Simulation summary

Compound	Symmetry	System	Functional	Remark	Result
VNi	Pmma	-	GGA-PBEsol	-	V/N 11.5 Å^3/atom
Co2PtNi2Al3 intermetallic	No. 65	neutral Co-on-Al antisite defect (CoAl) (8-fold site), 32-atom supercell	GGA-PBEsol	-	average nearest-neighbor outward relaxation at the defect site -0.011 Å; maximum atomic displacement in the host lattice 0.028 Å
Al2S2Se	No. 109	neutral missing Se atom (VSe), 40-atom supercell	r²SCAN	-	calculated largest spacing between adjacent energy levels near the Fermi level 2.934 eV; calculated ε(lowest unoccupied) − ε(highest occupied) 2.934 eV
SrCa2Zn2Ga7 intermetallic	No. 166	-	GGA-PBEsol	-	c33 102.8 GPa; c44 36.57 GPa; maximum zone-centre vibrational frequency of the computational cell 222.7 cm-1; enthalpy of mixing ΔH_mix from the R-3m end members SrCa2Zn9 and SrCa2Ga9 -43.19 meV/atom; Voigt-Reuss-Hill Poisson ratio ν_VRH 0.255; speed of sound (longitudinal, polycrystalline) 4.272 km s⁻¹
Ti2NbAl5 intermetallic	No. 139	(100) surface plane, film thickness 5.9 Å	r²SCAN	-	specific surface energy 1.85 J m-2
HfVBr6 (hafnium vanadium bromide)	No. 162	-	MS0	-	calculated largest spacing between adjacent energy levels near the Fermi level 1.096 eV; calculated ε(lowest unoccupied) − ε(highest occupied) 1.096 eV
ScZn2 intermetallic	No. 194	Cd at the Zn position (CdZn) (6-fold site), site fraction 1/24	optB88-vdW	doubtful: it includes the strain energy of another functional's geometry	ΔE_sub 0.40 eV
Mg2Cd4SeTe5	No. 156	neutral Cd-on-Te antisite defect (CdTe) (site 2 of 5), 48-atom supercell	HSE	doubtful: the k-points may have missed a band edge, or a crossing of bands	calculated ε(lowest unoccupied) − ε(highest occupied) 0.277 eV
Ca3PdAg2 intermetallic	No. 123	-	N12	-	density of states within about 0.4 eV of the Fermi energy 0.564 states/eV per atom
double perovskite MgLa2GeO6	-	Re at the Ge position (ReGe), site fraction 1/4	B3LYP	doubtful: differences from other cells or methods may come from unequal k-meshes, smearings or other settings	largest on-site spin moment 1.687 Bohr magnetons
ZrTi2GeO8(010)	No. 35	film thickness 9.9 Å	r²SCAN+rVV10	-	valence band maximum below the vacuum level 7.35 eV
Ni2Ga2Al intermetallic	No. 164	(11-20) surface plane, film thickness 4.0 Å	HISS+SOC	-	work function φ 4.74 eV
Nb8Ni intermetallic	No. 139	-	HISS	-	density of states within about 0.2 eV of the Fermi energy 0.686 states/eV per atom
Y2PTe(11-20)	No. 166	film thickness 8.1 Å	GAM	doubtful: it includes the strain energy of another functional's geometry	specific surface energy 0.93 J m-2
K2NiF6	Fm-3m	(110) surface, 8.6 Å film	PBEsol+U	-	specific surface energy 0.25 J m-2
VPd6Sb (vanadium palladium antimonide)	No. 123	-	r²SCAN+D3(BJ)-ATM	-	density of states within about 0.4 eV of the Fermi energy 0.669 states/eV per atom; spin polarisation of the electronic states near the Fermi level 44.06 %; largest on-site spin moment 1.904 Bohr magnetons
NiAu3As8 (nickel gold arsenide)	No. 148	-	PBEsol+DMFT	-	largest lasting magnetic moment of any d shell in the paramagnetic regime 0.077 Bohr magnetons; largest instantaneous d-shell moment m_inst 1.037 Bohr magnetons
FeNi5W2 intermetallic	No. 139	-	r²SCAN	-	bulk modulus B0 274 GPa
hexagonal TaSi2	-	-	r²SCAN-L	-	density of states within about 0.4 eV of the Fermi energy 0.287 states/eV per atom
Ti2Mo5 intermetallic	No. 166	(0001) surface plane, film thickness 19.1 Å	r²SCAN	-	mean nearest-neighbour (NN) spacing 2.621 Å; film thickness (nucleus to nucleus) 17.59 Å; separation of the closest pair of atoms 2.420 Å
Sr2ScZrO6 (strontium scandium zirconium oxide)	No. 14	(010) surface plane, film thickness 8.7 Å	r²SCAN	-	work function φ 6.46 eV
CaGa4O7	C2/c	Ru substituting for Ga (site 2 of 2), 1 in 16	LC-ωPBE	-	calculated largest spacing between adjacent energy levels near the Fermi level 8.093 eV; calculated ε(lowest unoccupied) − ε(highest occupied) 8.093 eV; total magnetization of the cell 1 Bohr magnetons
BeZnTe2	Pmc21	-	GGA-PBEsol	-	direction-averaged optical dielectric constant 8.147; n_avg (long-wavelength limit, mean over directions) 2.854
WAlO4 (tungsten aluminum oxide)	No. 65	(010) surface plane, film thickness 10.0 Å	r²SCAN	-	calculated band gap Eg 0.00 eV
Ni5S7O	No. 8	-	GGA-PBEsol	-	density of states within about 0.4 eV of the Fermi energy 0.595 states/eV per atom
YMn7O12 (yttrium manganese oxide)	No. 204	Pb at the Mn position (PbMn) (4-fold site), site fraction 1/14	GGA-PBEsol	not the ground state; doubtful	total magnetization of the cell 50.29 Bohr magnetons
beta-TeI	No. 12	2D sheet, 1 ML	rev-vdW-DF2	-	electron affinity χ 4.93 eV
tausonite (SrTiO3)	-	As at the O position (AsO), site fraction 1/24	r²SCAN	-	total magnetization of the cell 1 Bohr magnetons; largest on-site spin moment 0.342 Bohr magnetons
Cs2IrCl4Br2(100)	No. 139	film thickness 14.8 Å	LDA	doubtful: it includes the strain energy of another functional's geometry	specific surface energy 0.21 J m-2
Y3Cu2Ga7 intermetallic	No. 12	-	GGA-PBEsol	doubtful: it relaxed to a cell whose proportions differ from the given one's by over 8%	density of states within about 0.4 eV of the Fermi energy 0.324 states/eV per atom
Ga3PAs2	C2221	(110) surface, 10.6 Å film	WC	-	calculated Eg (direct) 1.058 eV
In8P3As5	No. 8	-	GGA-PBEsol	-	calculated ε(lowest unoccupied) − ε(highest occupied) 0.000 eV